Simulation summary

We ran ωB97M-V with measured sublimation enthalpies and rev-vdW-DF2's formation energy of the solid on the reaction Sc(MeCp)3(g) + SiH4(g) → ScSi(s) + 3 cyclo[C(CH2)CHCHCHCH](g) + 7/2 H2(g) (remark: this method missed its lab check) and found that its reaction enthalpy ΔH at T = 298 K is 5.35 eV.

When the ligand redistribution CuI(g) + Al(C2H5)3(g) → Cu(C2H5)(g) + Al(C2H5)2I(g) is calculated with collision-limit rate theory on ωB97M-V//ωB97X-D3(BJ) (remark: not checked against measurements; no saddle was found, and the real rate may be far lower; the pair may be trapped as a complex), the upper bound on log10(reaction probability per collision) at 100 °C (high-pressure limit) is -2.9, the upper bound on log10(reaction probability per collision) at 200 °C (high-pressure limit) is -2.1, the upper bound on log10(reaction probability per collision) at 300 °C (high-pressure limit) is -1.6 and the upper bound on log10(reaction probability per collision) at 400 °C (high-pressure limit) is -1.2.

We ran r2SCAN on r2SCAN+rVV10 geometries on intact adsorbed SiH3(NiPr2) on clean C54-TiSi2(001) (at a coverage of 0.64/nm²) (remark: the thin slab distorts; the surface is metastable, as it has a lower form; a bond of the surface opens) and found that its work function (WF) of the surface with the adsorbed species is 3.71 eV.

We ran DFT-r2SCAN on a Re-on-Nb substitution (Re_{Nb}) in tetragonal NbAl3 intermetallic [I4/mmm] and found that its q_Bader(Re) is -3.68 e, its local magnetic moment on Re is 0 μB, its trace of the relaxation volume tensor is -6.7 Å^3 and its minimum Re-Al distance is 2.68 Å.

When self-trapped holes (a peroxide at charge +2) in amorphous Ga-Zn oxide (Ga:Zn = 1:1) (avg. of sites at the VB top, E_F at the CB bottom, vs. perfect film) is calculated with HSE06 (relaxed in HSE06) (remark: a learned potential made the glass; not checked against measurements, and a related check on crystals missed), the formation energy at charge +2 is 4.43 eV and the formation energy at charge +1 is 2.54 eV.

We ran LAK on r2SCAN geometries on an O atom (bonded to 1 In, 1 Ga and 2 Zn; 3.37 Å from the defect) at an O vacancy holding one H (charge +1; as H on metal; the missing O was bonded to 1 In, 1 Ga and 1 Zn; nearest metals In at 1.7 Å, Zn at 2.1 Å, Ga at 2.4 Å, In at 3.2 Å and In at 3.4 Å) in amorphous In-Ga-Zn oxide (In:Ga:Zn = 2:3:1) (remark: such values missed their lab check; a learned potential made the glass; includes a lasting rearrangement of the glass; the sign means little, as η is near 1) and found that its ¹⁷O C_Q is -2.03 MHz.

We ran HSE06 on r2SCAN+rVV10 geometries on 2H-WS2 (P63/mmc) with V on 3.12% of the W sites (5.7×10²⁰ cm⁻³) (bulk layered crystal, periodic array of neutral dopants, at the undoped r2SCAN+rVV10 lattice, no spin-orbit coupling) (remark: this method missed its lab check) and found that its Drude optical mass parallel to c for the rigid valence bands of the undoped host with the same number of holes is 0.861 mₑ and its hole optical effective mass perpendicular to c from the rigid bands of the pristine host at equal carrier density is 0.659 mₑ.

We ran DFT-HSE06 on tetragonal (P42/nmc) Hf0.5Zr0.5O2 with Gd on 6.25% of the cation sites, Ti on 3.12% of the cation sites and compensating vacancies on 1.56% of the O sites (stress-free, one quasi-random Zr15Hf14Gd2TiO63 cell) (remark: not checked against measurements) and found that its ε_∞ (mean) is 4.58.

We ran PBE0-D4//rev-vdW-DF2 on solid Pt(C12H27O4Si)(cod)(Me) (C12H27O4Si has SMILES CC(C)(C)O[Si]([O-])(OC(C)(C)C)OC(C)(C)C) (P21/c molecular crystal with 4 formula units in the primitive unit cell) (remark: the same calculation in rev-vdW-DF2 missed its lab check on differences between like compounds) and found that its magnitude of the static lattice energy (vibrations neglected) is 118.1 kJ/mol, its approximate solid-to-gas enthalpy change at 298 K (static energy change − 2RT) is 113.2 kJ/mol and its D4 London dispersion contribution to the sublimation energy (no vibrations) is 137.5 kJ/mol.

When the In-N pair (In_{Ge}–N_{Ge}) in diamond-cubic Ge [Fd-3m] (at the measured lattice, charge 0, C3v symmetry, local vibrational mode: the highest of 2, 2-fold degenerate) is calculated with DFT-PBEsol, the ω_harm (64-site cell, 1 k-point) is 419 cm^-1.

When an In atom (bonded to 6 O; 2.69 Å from the defect) at an O vacancy with one H 4.1 Å away (charge +1; as H on metal; the missing O was bonded to 4 In; the metals nearest to the vacant site are In at 2.2 Å, In at 2.3 Å, In at 2.5 Å, In at 2.7 Å and Zn at 2.9 Å) in amorphous In-Zn-O with In:Zn = 5:1 is calculated with DFT-r2SCAN (remark: not checked against measurements; a learned potential made the glass; without the cell's charged background, about 0.2 eV higher per unit of positive charge; with the core hole its sign may differ), the initial-state ΔBE(In 1s) vs. the In mean in the defect-free film is 0.38 eV and the change in the atom's initial-state In 1s binding energy on introducing the defect is -0.20 eV.

We ran RPBE on r2SCAN geometries on solute Ni atoms in orthorhombic titanium silicide (TiSi) [Pnma] (chemical potentials bounded by the elemental phases or spontaneous vacancy formation, competing compounds not considered) (remark: not checked against measurements) and found that its activation energy for interstitial diffusion at equilibrium under Ti-rich conditions, referenced to the most stable site is 4.07 eV and its activation energy for interstitial diffusion at equilibrium under Si-rich conditions, referenced to the most stable site is 2.66 eV.

When a (111) MgO/CaO superlattice in the rock-salt structure (R-3m structure, 3/1 cation layers per period, no external stress, a ≤ b ≤ c in pseudocubic notation) is calculated with DFT-PBEsol (remark: the same calculation in r2SCAN+rVV10 missed its lab check), the soft-mode wavenumber along a is 337 cm^-1, the b-axis soft-mode frequency is 337 cm^-1, the soft TO mode frequency for E ∥ c is 337 cm^-1, the soft-mode fraction of the ionic dielectric constant along a is 0.23, the soft-mode fraction of the ionic dielectric constant along b is 0.23 and the Δε_soft/ε_ion along c is 0.23.

We ran DFT-r2SCAN on a Ga atom (bonded to 4 O; 3.51 Å from the defect) at an O vacancy (charge 0; the missing O was bonded to 2 Ga and 1 Zn; nearest metals Ga at 1.5 Å, Ga at 1.6 Å, Zn at 3.3 Å, Ga at 3.3 Å and Ga at 3.5 Å) in amorphous Ga-Zn-O with Ga:Zn = 2:1 (remark: such values missed their lab check; a learned potential made the glass) and found that its nuclear quadrupole coupling constant C_Q of ⁷¹Ga is 22.9 MHz and its asymmetry parameter of the nuclear quadrupole interaction is 0.71.

We ran HSE06 on r2SCAN+rVV10 geometries on ZB GaN containing 4.17% strontium and 4.17% tin (cation basis) (zero pressure, one Ga44Sr2Sn2N48 SQS) (remark: not checked against measurements) and found that its valence band offset relative to the wurtzite phase (anion-aligned) is 0.49 eV and its ΔE_c relative to wurtzite (anion-aligned) is -0.22 eV.

When the band of the antisymmetric C-H stretch of CH3 bonded to Si (the higher in wavenumber of 2 such; 3 modes per cell) at the reacting site after the step O-H* + O-SiMe2(NMe2)* → (O)2SiMe2* + HNMe2 (earlier: SiMe2(NMe2)2 binds at O-H and loses NMe2 as HNMe2) on amorphous InGaZnO4 with 6.9 OH/nm² (lateral cell size 1.2 nm²) is calculated with DFT-PBEsol (remark: not checked against measurements; one small patch, and a learned potential made the glass; the product may have lower forms), the infrared intensity per cell for polarization perpendicular to the surface is 0.9 km/mol.

When the Mg-H pair (Mg_{Al}–H_{i}) in alpha-Al2O3 (total magnetic moment 0 μB for q = 0 and 1 μB for q = -1, metastable configuration at q = 0) is calculated with HISS (remark: one charge is never the lowest (negative U); one vibration describes it poorly; such values missed their lab check), the HR factor, q = 0, starting at the q = -1 geometry is 29, the ħω_eff, charge state q = 0, along the 0/-1 configuration coordinate is 167 meV and the ħω_eff, charge state q = -1, along the 0/-1 configuration coordinate is 72 meV.

We ran r2SCAN+rVV10 on the band of the bend of OH bonded to Si (the lower in wavenumber of 2 such; one mode per cell) at the reacting site after the step O-Ru(C5H5)* + H2O + H2O → O-Ru(OH)* + CpH + H2O (earlier: RuCp2 binds at O-H and loses Cp as CpH) on (101) surface of α-cristobalite SiO2 with 4.9 Q³ silanols/nm² (lateral cell size 1.6 nm²) (remark: such values missed their lab check in r2SCAN+rVV10; the product may have lower forms) and found that its vibrational frequency in the harmonic approximation is 969 cm^-1.

We ran rev-vdW-DF2//r2SCAN+rVV10 on WCl5 on the hydroxylated (111) surface of cubic bixbyite In2O3, 3.4 bridging OH nm⁻² (non-dissociative adsorption, θ = 0.56 nm⁻²) (remark: not checked against measurements; the gap nearly closes, so it's sensitive to the cell and method; a bond of the surface opens) and found that its adsorption energy (negative if bound) is -3.19 eV.

We ran r2SCAN on HSE06 geometries on the Cd-Cd pair (Cd_{Ga}–Cd_{Ga}) in wurtzite GaN [P63mc] (charge +1, spin 3/2, about C1 symmetry, nucleus: Ga with 4 N at 1.94 Å, 3.86 Å from the atom with the most spin) (remark: the isotropic part lacks core polarization; in a test radical the isotropic part was over 25% off the all-electron value) and found that its isotropic hyperfine parameter a(⁶⁹Ga) is -21.7 MHz and its b(⁶⁹Ga) (axial hf term, A∥ = a + 2b) is 0.38 MHz.

When gaseous CHF=CH (name: 2-fluorovinyl radical) is calculated with G0W0@ωB97X-D3(BJ)//ωB97X-D3(BJ) (remark: not checked against measurements), the binding energy of occupied level 7, counted from the highest, with levels of like energy grouped is 18.0 eV, the binding energy of occupied level 8, counted from the highest, with levels of like energy grouped is 18.3 eV, the binding energy of occupied level 9, counted from the highest, with levels of like energy grouped is 20.2 eV, the binding energy of occupied level 10, counted from the highest, with levels of like energy grouped is 20.7 eV, the binding energy of occupied level 11, counted from the highest, with levels of like energy grouped is 24.8 eV and the binding energy of occupied level 12, counted from the highest, with levels of like energy grouped is 25.4 eV.

When the aqueous cleavage of the Si-O bond of Si(OH)3-OGe(OH)3 (a cluster model of SiGe's oxide) by H3PO4 with H3O⁺ (3 further explicit waters, etchant at 1 mol/L, its parts already together, associative path) is calculated with ωB97M-V/C-PCM//B3LYP-D4 (remark: this method missed its lab check; the change with temperature is unreliable), the decadic logarithm of the Eyring–Polanyi rate per bond in s⁻¹ at 80 °C with the pre-formed etchant complex at 1 mol dm⁻³ is 0.5 and the decadic logarithm of the Eyring–Polanyi rate per bond in s⁻¹ at 160 °C with the pre-formed etchant complex at 1 mol dm⁻³ is 0.5.

We ran ωB97M-V//r2SCAN+rVV10 on the ligand transfer F* + AlCl(CH3)2 → Cl* + AlF(CH3)2, which hands Cl to a top Zr atom (originally bonded to 5 F and 3 O; already with 2 Cl in place of as many F) on ZrO2(-111) (monoclinic, fluorinated surface, 18.0 F/nm²) (lateral cell area of 1.33 nm²) (remark: r2SCAN+rVV10 missed its lab check on barriers; a more strongly bound state lies off this path; the ligand ends on another atom; the starting surface has a lower form; the surface is metastable, as it has a lower form) and found that its largest cumulative energy rise from any state to a later one on the reaction and desorption pathway is 1.63 eV.

We ran DFT-HSE06 on a Ga-on-Ge substitution (Ga_{Ge}) in rutile GeO2 [P42/mnm] (charge 0, spin 1/2, about Cs symmetry, nucleus: Ge with 6 O at 1.83 to 2.00 Å, 2.0 Å from the atom with the most spin) (remark: the sign means little, as η is near 1) and found that its ⁷³Ge NQCC (eQV_zz/h) is 18.7 MHz and its nuclear quadrupole coupling asymmetry η is 1.

When the aqueous reaction Si(OH)2(CH3)2 + H2O → CH4 + Si(OH)3(CH3) (undissociated molecules at 1 mol/L in pure water, no explicit solvent) is calculated with DLPNO-CCSD(T)/CBS//B3LYP-D4 plus ωB97M-V/SMD solvation (remark: checked against only a few measurements), the ΔG_rxn at 25 °C is -105.1 kJ/mol.

We ran DFT-r2SCAN on the F-Si pair (F_{C}–Si_{C}) in 4H-SiC (ground-state configuration in each charge state) (remark: not checked against measurements) and found that its (1+/0) charge transition level above the VBM is 2.37 eV, its pressure coefficient of the energy separation from the VBM up to the (+1/0) level is 12 meV/GPa and its pressure coefficient of the energy separation from the (+1/0) level up to the CBM is -10 meV/GPa.

When an ordered monolayer of the alcohol C10H5F17O (R-OH → RO* + ½ H2, R = 1H,1H,2H,2H-perfluorodecyl) on clean tantalum (110) surface is calculated with optB88-vdW on rev-vdW-DF2 geometries (remark: this kind of calculation missed its lab check), the packing density with the lowest energy per molecule among 2.61, 3.26 and 3.72 is 3.26 molecules/nm².

When the 54 In atoms in amorphous In-Ga oxide (In:Ga = 3:1) (defect-free, quenched sample 7) is calculated with HSE06 on r2SCAN geometries (remark: such values missed their lab check, which had only other elements; a learned potential made the glass), the mean absolute ¹¹⁵In quadrupolar coupling constant C_Q over all sites is 227 MHz, the site-averaged magnitude of the ¹¹⁵In NMR quadrupolar coupling C_Q (3 sites with 4 O in the first coordination shell) is 290 MHz, the site-averaged magnitude of the ¹¹⁵In NMR quadrupolar coupling C_Q (16 sites with 5 O in the first coordination shell) is 226 MHz, the site-averaged magnitude of the ¹¹⁵In NMR quadrupolar coupling C_Q (32 sites with 6 O in the first coordination shell) is 225 MHz and the site-averaged magnitude of the ¹¹⁵In NMR quadrupolar coupling C_Q (3 sites with 7 O in the first coordination shell) is 189 MHz.

When Pmc21 MgZnO2 doped with 1.3×10^21 cm^-3 F on O sites (3.12% substitution) (ordered alloy, periodic array of neutral dopants, site beside 2 Mg and 2 Zn, at the undoped r2SCAN lattice, site symmetry m, no spin-orbit coupling) is calculated with TASK on r2SCAN geometries (remark: not checked against measurements; another form is close in energy, and other methods may prefer it), the zone-folding-corrected Fermi velocity ratio v_F(doped)/v_F(undoped band) is 0.98, the unfolded spectral weight at the Fermi level is 97 %, the fluorine admixture in the band at the Fermi energy is 1.4 % and the fraction of the band on the replaced host atom prior to doping, at the Fermi surface is 2.1 %.

When the gas-phase ion-pair formation e⁻ + GeH3(hmds) → GeH3⁻ + hmds⁺ (rearranged) + e⁻ (hmds: bis(trimethylsilyl)amido) is calculated with r2SCAN-D4//ωB97X-D3(BJ) (remark: not checked against measurements), the thermochemical threshold at 0 K is 7.68 eV.

When an In atom (neighbours O at 2.05, 2.07, 2.10, 2.16 and 2.18 Å; nearest metal Ga at 2.99 Å; 4.82 Å from the defect) at an O vacancy (charge +1; the missing O was bonded to 3 Ga; nearest metals Ga at 1.9 Å, Ga at 2.0 Å, Ga at 2.4 Å, Ga at 2.9 Å and In at 3.7 Å) in amorphous In-Ga-O with In:Ga = 1:5 is calculated with DFT-r2SCAN (remark: not checked against measurements; a learned potential made the glass; this method's Ga and In couplings were 30 to 70% too small in two measured radicals; the isotropic part lacks core polarization; this form is never the stable one in HSE06), the isotropic hyperfine parameter a for In-115 is 50.9 MHz, the ¹¹⁵In A-tensor principal value (smallest by absolute value) is 48.2 MHz, the ¹¹⁵In hyperfine interaction along the principal axis of second-strongest coupling is 48.6 MHz and the ¹¹⁵In HFCC (largest-magnitude principal component) is 55.8 MHz.

We ran PBEsol on r2SCAN geometries on Na on Si's site in IrSi [Pnma] (rich limits set by the pure elements or spontaneous vacancies, ignoring other compounds) (remark: not checked against measurements; may not be converged with the cell's size) and found that its defect formation energy of dissolved Na, Ir-rich chemical potentials, bulk Na reference is 2.40 eV and its defect formation energy of dissolved Na, Si-rich chemical potentials, bulk Na reference is 3.85 eV.